DFT results

Within HSE06, a Sn atom occupying a Pt lattice site in L12 Fe$_{3}$Pt (Pm$\bar{3}$m) (1 in 8) (remark: doubtful: the cells may be in different spin or electronic states, so their differences needn't come from the stated change) is found to have a substitution energy E$_{sub}$ of 1.1 eV.
A Ta atom occupying a Nb lattice site (site 2 of 2) in Nb$_{3}$S$_{6}$Sn (P6$_{3}$22) (1 in 12) was studied in r2SCAN, where its substitution energy E$_{sub}$ equals 0.1 eV.
Within mBEEF, a Ta atom occupying a vanadium lattice site (site 2 of 3) in AlV$_{5}$ (C2/m) (1 in 20) (remark: doubtful: it includes the strain energy of another functional's geometry) is found to have a substitution energy E$_{sub}$ of 0.2 eV.
A Mn atom occupying an Al lattice site (12-fold site) in Al$_{8}$Fe$_{5}$ (I$\bar{4}$3m) (1 in 16) was studied in r2SCAN (remark: doubtful: it includes the strain energy of another functional's geometry), where its substitution energy E$_{sub}$ equals 0.3 eV.
A P atom occupying a C lattice site (site 3 of 3) in C$_{3}$Hf$_{3}$N$_{2}$Zr$_{2}$ (Cm) (1 in 9) was studied in r2SCAN, where its substitution energy E$_{sub}$ equals 1.1 eV.
A H atom occupying a F lattice site in Ag$_{2}$BaF$_{2}$SrTe$_{2}$ (P4mm) (1 in 8) was studied in LDA (remark: doubtful: it includes the strain energy of another functional's geometry), where its substitution energy E$_{sub}$ equals 5.2 eV.
A Zn atom occupying a Be lattice site in BeHgS$_{2}$ (I$\bar{4}$2d) (1 in 8) was studied in WC (remark: doubtful: it includes the strain energy of another functional's geometry), where its substitution energy E$_{sub}$ equals 0.6 eV.
Within PET-MAD-S 1.6 (machine-learned potential), a Si atom occupying an In lattice site in Hf$_{3}$InN$_{2}$ (P6$_{3}$/mmc) (1 in 6) is found to have a substitution energy E$_{sub}$ of 0.2 eV.
Within r2SCAN+rVV10, an Au atom occupying an Al lattice site in Ti$_{3}$AlC$_{2}$ (titanium aluminum carbide 312) (P6$_{3}$/mmc) (1 in 8) is found to have a substitution energy E$_{sub}$ of 0.3 eV.
An Y atom occupying a U lattice site in cubic Laves phase Ir$_{2}$U (1 in 8) was studied in r2SCAN (remark: doubtful: it includes the strain energy of another functional's geometry), where its substitution energy E$_{sub}$ equals -0.4 eV.
Within LDA, a Cd atom occupying a Mn lattice site in orthorhombic Al$_{6}$Mn (1 in 6) (remark: doubtful: it includes the strain energy of another functional's geometry) is found to have a substitution energy E$_{sub}$ of 3.1 eV.
Within r2SCAN+D3(BJ)-ATM, a P atom occupying a S lattice site (next to 2 In and 1 Sc) in InS$_{3}$Sc (Cc) (1 in 18) (remark: doubtful: it includes the strain energy of another functional's geometry) is found to have a substitution energy E$_{sub}$ of 2.6 eV.
Within PET-OMat-S (machine-learned potential), Mg substituting for Al (site 4 of 6) in GaAl3N3P (Cm) (1 in 18) is found to have a substitution energy E$_{sub}$ of 1.3 eV.
A C atom occupying a B lattice site in hR24-tungsten triboride (R$\bar{3}$m) (1 in 24) was studied in optB88-vdW (remark: doubtful: it includes the strain energy of another functional's geometry), where its substitution energy E$_{sub}$ equals 1.4 eV.
Within PET-OMat-S (machine-learned potential), a Ni atom occupying an Ag lattice site in Ag$_{2}$Zn$_{7}$ (P$\bar{3}$1m) (1 in 6) is found to have a substitution energy E$_{sub}$ of -0.2 eV.
Within vdW-DF2, Bi substituting for Hf in beta-HfMo2O8 (C2/c) (1 in 4) (remark: doubtful: it includes the strain energy of another functional's geometry) is found to have a substitution energy E$_{sub}$ of 8.9 eV.
A Mo atom occupying a Mn lattice site in Ir$_{7}$Mn (I4/mmm) (1 in 4) was studied in r2SCAN, where its substitution energy E$_{sub}$ equals -0.4 eV.
A Sn atom occupying a Ga lattice site in AlGa$_{4}$Ir (I4/mcm) (1 in 16) was studied in r2SCAN+D3(BJ)-ATM (remark: doubtful: it includes the strain energy of another functional's geometry), where its substitution energy E$_{sub}$ equals 0.2 eV.
A Ca atom occupying a Sn lattice site in SnTi$_{3}$ (Pm$\bar{3}$m) (1 in 8) was studied in LDA, where its substitution energy E$_{sub}$ equals 3.4 eV.
Zr substituting for V in VRh (P4/mmm) (1 in 16) was studied in PBEsol, where its substitution energy E$_{sub}$ equals -0.4 eV.
A Ge atom occupying a Ga lattice site in Ga$_{6}$NTa$_{10}$ (P$\bar{3}$1m) (1 in 12) was studied in r2SCAN, where its substitution energy E$_{sub}$ equals -0.2 eV.
Within MACE-MPA-0 (machine-learned potential), As substituting for Pd in Pd (Fm-3m) (1 in 27) is found to have a substitution energy E$_{sub}$ of -1.2 eV.
An As atom occupying an O lattice site in delafossite copper indium oxide (1 in 14) was studied in HSE06 (remark: doubtful: it includes the strain energy of another functional's geometry), where its substitution energy E$_{sub}$ equals 5.5 eV.
Within PET-OMat-S (machine-learned potential), a Cd atom occupying an Ag lattice site in Ag$_{2}$Pd$_{9}$Sc (P4/mmm) (1 in 8) is found to have a substitution energy E$_{sub}$ of -0.8 eV.
Within TPSS, a Fe atom occupying a Sc lattice site in C$_{3}$Sc$_{4}$ (I$\bar{4}$3d) (1 in 16) (remark: doubtful: it includes the strain energy of another functional's geometry) is found to have a substitution energy E$_{sub}$ of 2.4 eV.
Within PBEsol, a Pb atom occupying a Ga lattice site in Al$_{5}$Ga (P$\bar{3}$m1) (1 in 4) is found to have a substitution energy E$_{sub}$ of 1.2 eV.
Within optB86b-vdW, a substitutional Pb impurity (12-fold site) in A15 tungsten (1 in 32) (remark: doubtful: it includes the strain energy of another functional's geometry) is found to have a substitution energy E$_{sub}$ of 3.4 eV.
Within MACE-MPA-0 (machine-learned potential), a C atom occupying a B lattice site (3-fold site) in B$_{4}$Nb$_{3}$ (C2/m) (1 in 20) is found to have a substitution energy E$_{sub}$ of 2.0 eV.
A Sn atom occupying a Ga lattice site in AsBaGaRh$_{2}$ (I4mm) (1 in 5) was studied in PET-MAD-S 1.6 (machine-learned potential), where its substitution energy E$_{sub}$ equals 0.4 eV.
Within PBEsol, a Pt atom occupying a Ni lattice site (site 2 of 3) in Ge$_{3}$Ni$_{4}$SiY$_{2}$ (P$\bar{4}$m2) (1 in 16) is found to have a substitution energy E$_{sub}$ of -0.5 eV.
Within HSE06, Nb substituting for Sc (next to 12 Al, 1 La and 3 Sc) in LaSc3Al8 (P3m1) (1 in 9) is found to have a substitution energy E$_{sub}$ of 0.7 eV.
Au substituting for Ag in HfZrAg (P4/nmm) (1 in 8) was studied in r2SCAN+SOC (remark: doubtful: it includes the strain energy of another functional's geometry), where its substitution energy E$_{sub}$ equals -0.8 eV.